We ran DFT (PBEsol) on Hg3Al3S3I2Br in P31m and found that its m_h* (harmonic average over directions) is 0.584 m0, its Hill shear modulus is 9.89 GPa, its E_Hill is 25.20 GPa, its highest zone-center phonon frequency of the computed cell is 471.7 cm^-1, its ΔH_mix relative to HgAlSBr (P3m1) and HgAlSI (P3m1) is -5.142 meV per atom and its Voigt-Reuss-Hill Poisson ratio ν_VRH is 0.275.
When SnGaAlMgAs4 in I-4, no. 82 (at 4 GPa) is calculated with DFT (PBEsol) (remark: without LO-TO splitting), the top zone-centre optical mode is 355 cm^-1.
When TeS2 (tellurium disulfide) in C2, no. 5 (+3.6% biaxial strain in the (100) plane, other dimensions held) is calculated with HSE06+D3(BJ), the calculated electronic band gap is 1.72 eV.
We ran DFT (r2SCAN) on the La-Sc compound LaSc4 in I4/mmm, no. 139 and found that its atomic volume is 27.3 Å³ per atom.
We ran hybrid DFT (HSE06) on the gallium aluminum phosphide GaAl2P3 in C222, no. 21 and found that its calculated electronic band gap is 2.29 eV.
We ran DFT (r2SCAN) on PdCoGe2Si2 in R-3m, no. 166 and found that its basal-plane ρ_e-ph at 300 K is 18.79 micro-ohm cm, its phonon contribution to the c-axis resistivity at 300 K is 49.92 micro-ohm cm, its electron-phonon mass enhancement parameter λ is 0.423 and its electron mean free path (EMFP) at 300 K is 8.044 nm.
We ran DFT (PBEsol) on the indium aluminum tungsten oxide InAlWO6 in P-31c, no. 163 (+1% biaxial strain in the (0001) plane) and found that its ΔE vs. the undeformed cell is 2.492 meV per atom and its average in-plane normal stress (+ tensile, − compressive) is 3.598 GPa.
When BiHgOTe in C2, no. 5 is calculated with DFT (PBEsol), the atomic volume is 23.3 Å³ per atom.
When D022 titanium trialuminide in I4/mmm, no. 139 is calculated with DFT (r2SCAN), the bulk modulus K is 116 GPa. As measured, TiAl3 (I4/mmm) has a bulk modulus of 105.6 GPa (tI8, polycrystal, average of single-crystal constants).
We ran SCAN on Si7C in Pmm2, no. 25 (-2.4% uniaxial strain along [010]) and found that its atomic volume is 16.9 Å³ per atom.
When NiAs-type MgS in P63/mmc is calculated with DFT (PBEsol), the mean electronic dielectric constant ε_∞ is 5.571, the isotropically averaged refractive index n(λ → ∞) is 2.360 and the birefringence (n_e − n_o) is 0.007. Experiment gives MgS (Fm-3m) a refractive index of 2.271 (at 589 nm, 298 K). Experiment gives MgS (rock salt, Fm-3m) an electronic permittivity of 5.1.
When AgSbF6 (silver(I) hexafluoroantimonate) in R-3, no. 148 is calculated with HISS, the calculated electronic band gap is 5.14 eV.
When Cu2TeS in Cmc2_1, no. 36 is calculated with DFT (r2SCAN), the bulk modulus K is 42 GPa.
We ran DFT (PBEsol) on HfAuNiCu in Pmmm and found that its atomic volume is 14.9 Å³ per atom.
We ran DFT (PBEsol) on BaO (baria) in P6_3/mmc, no. 194 and found that its atomic volume is 24.1 Å³ per atom.
We ran PET-OMat-S (machine-learned potential) on Ba2Zn2SiPb in P-6m2 (+2.25% shear strain between [1-100] and [11-20]) (remark: without LO-TO splitting) and found that its top zone-centre optical mode is 211 cm^-1.
When the Sr-Mg-Mn-Pt compound SrMgMnPt2 in I-4m2, no. 119 is calculated with r2SCAN+rVV10 (remark: not the ground state), the magnetic moment is 0.90 μB per atom.
When the Ti-Rh-Cu compound Ti4RhCu in Cmmm, no. 65 is calculated with HSE03+SOC, the calculated electronic band gap is 0.00 eV.
We ran r2SCAN+SOC on the Ta-Zn compound TaZn5 in P-62m, no. 189 and found that its density of states within about 0.2 eV of the Fermi energy is 0.487 states/eV per atom.
We ran MACE-MPA-0 (machine-learned potential) on L10 MnPt (+1.6% uniaxial strain along [001]) and found that its highest zone-center phonon frequency of the computed cell is 222.9 cm^-1, its ΔE vs. the undeformed cell is 1.489 meV per atom and its uniaxial stress σ (positive in tension) is 2.042 GPa.
When BAl6P6As in R3m, no. 160 is calculated with PET-MAD-S 1.6 (machine-learned potential), the lowest zone-center optical phonon frequency (negative if imaginary) is 52.97 cm^-1.
When the titanium zirconium sulfide TiZr2S6 in C2/m, no. 12 is calculated with r2SCAN+D3(BJ) (remark: doubtful), the m_e* is 0.78 m0.
We ran DFT (PBEsol) on the rubidium sodium phosphide RbNa2P in Pmmn, no. 59 and found that its lowest zone-center optical phonon frequency (negative if imaginary) is 48.05 cm^-1.
We ran HSE06+D3(BJ) on the titanium tin selenide TiSn2Se6 in C2/m, no. 12 (on the lattice of HfSn2Se6) and found that its calculated electronic band gap is 0.51 eV.